1. interstitial oxygen near the interface between amorphous HfO2 and the underlying amorphous SiO2, 1.8 Å into the amorphous HfO2 from interface 2, bonded to 4 Hf at charge +2, bonded to 2 Hf + 1 Si at charge -2: TASK (remark: one site in one model; a metastable level in HSE06; includes a wider rearrangement of the stack; the defect moves or rebonds away from this site; not converged with the cell's size; the same calculation in HSE06 missed its lab check) +2/+1 CTL referenced to the VBM of amorphous HfO2 0.70 eV, +1/0 CTL referenced to the VBM of amorphous HfO2 0.31 eV, 0/-1 CTL referenced to the VBM of amorphous HfO2 0.85 eV